Computed values

| Formula | Space group | Case | Theory | Remark | Isotropic ¹⁷⁷Hf hyperfine coupling a [MHz] | Axial ¹⁷⁷Hf hyperfine coupling b (A∥ = a + 2b) [MHz] |
|---|---|---|---|---|---|---|
| monoclinic HfO2 | P21/c | interstitial Mo, charge -3, spin 1/2, about C1 symmetry, nucleus: Hf with 7 O at 2.06 to 2.34 Å and 1 Mo at 2.73 Å, 2.73 Å from the atom with the most spin | HSE06 hybrid DFT | hardly checked against measurements for such a metal; this charge is never the stable one; the orbital term is left out, and may be large; the isotropic part lacks core polarization | 35.9 | 2.85 |